C2H2 on clean Rh(111) (intact molecule, surface coverage 1.01 nm^-2) was studied in vdW-DF2, where its shortest bond length between an C atom of the adsorbate and an Rh atom of the surface equals 2.04 Å.